r2SCAN+SOC gives an In_Ti center in TiAl2 in Cmmm, no. 65 (1 in every 12 substituted) a near-Fermi-level density of states (DOS, window half-width ≈ 0.4 eV) of 0.471 states/eV per atom.